DFT results

Calculations on the δ′-dititanium nitride (001) surface with DFT (r2SCAN) yield a work function of 3.6 eV.
With DFT (r2SCAN), we obtain for monoclinic La$_{2}$O$_{5}$Sr$_{2}$ (C2/m) a formation energy of -3.2 eV per atom.
With r2SCAN+DMFT at 600 K with no U on the anions, we obtain for trigonal CaN$_{3}$Ti$_{2}$ (P$\bar{3}$m1) (double counting: following, bands: r2scan, kelvin: 600, wavelength: 5000) a paramagnet's gap in DMFT's optics of 0.0 eV, a reflectance at 5000 nm by DMFT of 92 %, an absorption coefficient at 5000 nm by DMFT of 34.9 per μm, a weight of the conductivity under 0.5 eV by DMFT, as a share of the bands' of 96 %, a solar absorptance of a flat surface by DMFT of 60.3 % and a daylight transmittance of a metal's 10 nm film by DMFT of 62 %.
With Ziman's formula (on r2SCAN's electron-phonon coupling, with PBEsol's spin-orbit correction), we obtain for monoclinic Al$_{2}$Si$_{4}$W$_{3}$ (C2) a rise of the phonon-limited resistivity with temperature at 300 K of 0.393 % per K.
With DFT (r2SCAN), we obtain for the tetragonal BPSi$_{2}$ (001) surface (P$\bar{4}$m2) a surface energy of 1.5 J/m².
With DFT (r2SCAN), we obtain for HoRh6Ge4 (P-6m2) a ratio of the second-greatest to the greatest of the three principal plasma energies of 0.85, a share of sunlight that a flat surface absorbs of 45 %, a transmittance of daylight through a film 10 nm thick of 24 %, a plasmonic quality −ε1/ε2 at 633 nm of 0.00, a reflectance at 633 nm of 55 % and a contrast of the reflectance between polarisations at 633 nm of 2 points.
With r2SCAN+rVV10, we obtain for monoclinic AgGe$_{3}$Te$_{4}$ (Pm) (remark: without scattering by electrons; metallic, and in good metals electrons carry most of the heat; the lattice part leaves out scattering by electrons, so may be too high) a lattice thermal conductivity along a at 300 K by the Boltzmann equation in r2SCAN of 1.39 W/(m K), a lattice thermal conductivity along b at 300 K by the Boltzmann equation in r2SCAN of 1.75 W/(m K), a lattice thermal conductivity along c at 300 K by the Boltzmann equation in r2SCAN of 1.09 W/(m K), a mean lattice thermal conductivity with one isotope of each element at 300 K by the Boltzmann equation in r2SCAN of 1.45 W/(m K) and a lattice thermal conductivity in its best direction at 300 K by the Boltzmann equation in r2SCAN of 1.75 W/(m K).
With Boltzmann equation in PBEsol, we obtain for mcbirneyite (copper(II) orthovanadate) (temperature: 300) (remark: without scattering by spins) a mean lattice thermal conductivity at 300 K by the Boltzmann equation in PBEsol of 2.19 W/(m K), a lattice thermal conductivity in its worst direction at 300 K by the Boltzmann equation in PBEsol of 0.97 W/(m K) and a ratio of the best direction's lattice thermal conductivity to the worst's at 300 K by the Boltzmann equation in PBEsol of 3.33.
Calculations on triclinic Ho$_{4}$O$_{12}$Zr$_{3}$ (P$\bar{1}$) with DFT (r2SCAN) yield a bulk modulus of 176 GPa.
With DFT (r2SCAN), we obtain for rhombohedral La2NiMnO6 (R-3) a shear modulus of 70 GPa and a Young's modulus of 187 GPa.
With r2SCAN+U, we obtain for Ca2CuO3 (Immm) a lowest optical vibration at Γ of 164 cm⁻¹.
With r2SCAN with the gap of HSE06, with independent particles, we obtain for calcite-type iron borate (R$\bar{3}$c) (gap: HSE06, wavelength: 221, period: 114, width: 34, height: 172) a film's refractive index n at 221 nm of 2.12 and a film's extinction coefficient k at 221 nm of 1.32.
Calculations on Zn4Se3S (P-43m) (temperature: 300) with Boltzmann equation in r2SCAN+rVV10 yield a mean lattice thermal conductivity at 300 K by the Boltzmann equation in r2SCAN of 17.80 W/(m K), a lattice thermal conductivity in its worst direction at 300 K by the Boltzmann equation in r2SCAN of 17.80 W/(m K), a ratio of the best direction's lattice thermal conductivity to the worst's at 300 K by the Boltzmann equation in r2SCAN of 1.00, a mean width of the phonons, as a share of their frequency, at 300 K by the Boltzmann equation in r2SCAN of 1.30 % and a share of the lattice thermal conductivity that is tunnelling between modes at 300 K by the Boltzmann equation in r2SCAN of 2.00 %.
Calculations on La3SmCr4O12 (Pm) with derived from Berry phases under strain for piezoelectricity (r2SCAN+U, with HSE06's ε∞) yield a sensing figure of a clamped film of 0.9 GV/m.
With ensemble Monte Carlo (on r2SCAN's valleys corrected by HSE06), we obtain for chalcopyrite silver gallium selenide a fall of the electrons' velocity between the field of its maximum and twice that field of 35 %, a maximum drift velocity of electrons of 1.92 10⁷ cm/s, a field at which electrons reach 90% of their maximum velocity of 13 kV/cm, an electron mobility along the field by Monte Carlo of 1600 cm²/(V s), a field at the electrons' peak velocity of 17 kV/cm and a mean energy of electrons at 100 kV/cm of 1.088 eV.
Calculations on orthorhombic AsCdPSn (I2$_{1}$2$_{1}$2$_{1}$) with r2SCAN with independent particles and HSE06's gap yield a spread of the onset of absorption between polarisations of 0.12 eV, an electronic permittivity by independent particles of 11.30, a limiting solar efficiency of a film 500 nm thick of 22.3 % and an absorption coefficient at 589 nm of 12.34 per μm.